Task: estimate the HSE06+D3(BJ) result for a 2D form of monoclinic HfNb2Te6 in #12 (thickness 1 layer) (remark: doubtful: it includes the strain energy of another functional's geometry).
Answer: formation energy from the elements -0.4 eV per atom